The (211) surface plane of RuFeY2 (space group I4/mmm) was studied in r2SCAN, where its work function φ equals 3.17 eV.
A Be antisite on the Si site in Be15SiB2C6 (space group P-4m2) was studied in a hydrogen-like model (on r²SCAN's band mass) (remark: a hydrogen-like estimate), where its energy of the defect's acceptor level (E_VBM = 0) equals 0.03 eV and its distance of the deepest charge transition level from the closer band edge equals 0.10 eV.
Sn2Tl2S3 (space group C2/c) was studied in r²SCAN+rVV10, where its compression modulus equals 24 GPa.
Al3B2 (space group Pmmm) (nonmagnetic calculation) was studied in r2SCAN, where its calculated Eg equals 0.00 eV.
Within r2SCAN, CoFeSi (space group F-43m) is found to have an average volume per atom of 12.8 Å3/atom.
Within r²SCAN+rVV10, Zn3O2Se (space group P21) (no spin) is found to have an average volume per atom of 15.3 Å3/atom.
Experimentally, W0.6N (alloy, δ_H^IV, P63) has a density of 10.63 g/cm³ (film, X-ray density from approximate composition). W3N5 (space group Cmcm) was studied in r2SCAN, where its D_calc equals 13.91 g/cm3, its energy relative to the most stable decomposition products equals 167 meV atom⁻¹, its cohesive energy Ec equals 6.34 eV atom⁻¹ and its DOS at the Fermi level equals 0.15 per eV per atom.
PuTh2La2 (space group R-3m) was studied in r2SCAN, where its formation energy equals 0.02 eV atom⁻¹.
MoAl2 (space group P6222) was studied in the learned potential PET-MAD, at its own relaxed structure and not DFT's, where its MLIP-relaxed volume equals 15.14 Å3/atom, its ML-potential energy of formation for structures optimised with the same potential equals -0.228 eV atom⁻¹ and its energy relative to competing phases from a machine-learning potential at its own optimized geometries equals 124 meV atom⁻¹.
BaZrWN4 (space group C2/c) was studied in r2SCAN, where its D_calc equals 6.73 g/cm3, its energy relative to the most stable decomposition products equals -69 meV atom⁻¹ and its cohesive energy Ec equals 6.24 eV atom⁻¹.
Within derived from DFT (r²SCAN), Na3Si3N5 (space group P-1) is found to have a band gap of the r2SCAN starting point for G0W0 of 3.46 eV.
Within r2SCAN, the (100) surface of CsFeSe2 (space group C2/c) is found to have a surface formation energy of 0.32 J m⁻².
NbNiSi (space group Pnma) was studied in the RPA on the bulk modulus (on r²SCAN's orbitals), where its RPA bulk modulus equals 208 GPa.
zircon-type VBiO4 was studied in r2SCAN, where its formation energy equals -2.12 eV atom⁻¹.
Within r2SCAN, FeErC (space group P42/mmc) (remark: not an altermagnet) is found to have a degree of spin polarisation of a current flowing in the best direction of 0.00 %, a maximal altermagnetic spin-splitting energy of 0.00 eV and a mean altermagnetic spin-splitting energy ⟨ΔE⟩ of 0.000 eV.
The (101) surface plane of Cu2GeTeSe2 (space group Imm2) was studied in r2SCAN, where its surface formation energy equals 0.35 J m⁻².